Computed values

## Cu2O [Pn-3m]
PBE results
longitudinal speed of sound in a polycrystal: 4.533 km/s
transverse speed of sound in a polycrystal: 1.183 km/s
elastic Debye temperature: 169.9 K
experiment: longitudinal speed of sound = 4.5 km/s (single crystal), Debye temperature = 185 K (cuprite, low-temperature limit)

## γ-InSe, two-dimensional crystal, thickness 1 layer
PBE+D3(BJ) results
ionization potential: 5.99 eV

## Ga$_4$Al$_2$N$_5$P [P3m1], point defect Zn$_{Al}$ (next to 4 N), 1 out of 8
PBE results
remark: doubtful: it includes the strain energy of another functional's geometry
substitution energy: 1.81 eV

## WTiO4 [I-4m2], (100) surface, 5.8 Å film
r2SCAN results
work function: 4.10 eV

## BAs, two-dimensional crystal
PBE results
lattice constant a: 3.390 Å
height between the outermost atoms: 0.000 Å

## low cristobalite (SiO$_2$), (0 0 1) slab, 5.3 Å slab
PBEsol results
mean distance to the nearest neighbour: 1.571 Å
distance between the film's outermost nuclei: 3.890 Å
shortest distance between two atoms: 1.523 Å

## Mg$_3$Cd$_3$Se$_4$S$_2$ [Cm]
MACE-MPA-0 (machine-learned potential) results
bulk modulus: 45 GPa

## Al$_5$As$_3$Sb$_2$ [R3m]
PBE results
mean electron mass: 0.09 electron masses

## Mg$_2$Hg$_2$ZnTe$_5$ [Cm]
WC results
hole mass (harmonic mean over directions): 0.164 m_e

## MgZnSe2 [P4/mmm]
r2SCAN results
highest zone-centre vibration of the computed cell: 235.9 cm⁻¹
energy of mixing from MgSe and ZnSe in the Fm-3m structure: 13.68 meV/atom

## 2H-ZnSe
PBEsol results
remark: doubtful: it includes the strain energy of another functional's geometry
energy of formation: -0.57 eV per atom
experiment: ZnSe (F-43m): formation enthalpy = -163 kJ/mol (298 K)

## CuAlI4 [C2/m], sheet, 2 layers
PBE results
electron affinity: 3.88 eV